First-principles data

Nb₂W (P3̄m1), (0001)-plane biaxial strain: +1%, cell clamped out of plane by LDA (remark: doubtful) -> average vF 4.668 10⁵ m/s